Computed values

## monoclinic hafnia (P2_1/c, no. 14), complex of Ba incorporated on the Hf sublattice and Ti incorporated on the Hf sublattice, charge -3, spin 1/2, about C1 symmetry, nucleus: Hf with 7 O at 2.01 to 2.26 Å, 3.84 Å from the atom with the most spin
hybrid DFT (HSE06) results
remark: hardly checked against measurements for such a metal; the isotropic part lacks core polarization
isotropic hyperfine coupling constant of ¹⁷⁷Hf: 10.0 MHz
¹⁷⁷Hf anisotropic hyperfine parameter b (A∥ = a + 2b): 0.41 MHz

## hafnon (hafnium silicate), Co incorporated on the Hf sublattice, charge -1, spin 2, about C2v symmetry, nucleus: Hf with 8 O at 2.10 to 2.28 Å, 3.49 Å from the atom with the most spin, mean of 2 alike
PBEsol on HSE06 geometries results
remark: hardly checked against measurements for such a metal; the isotropic part lacks core polarization
isotropic hyperfine coupling constant of ¹⁷⁷Hf: -1.13 MHz
¹⁷⁷Hf anisotropic hyperfine parameter b (A∥ = a + 2b): -0.10 MHz